Simulation summary

[r2SCAN+rVV10] wurtzite GaN with Li on 8.33% of the cation sites and P on 8.33% of the cation sites, stress-free, one quasi-random Ga40Li4P4N48 cell (remark: not checked against measurements): lattice parameter a = 3.158 angstrom, unit-cell dimension along the c axis = 5.152 angstrom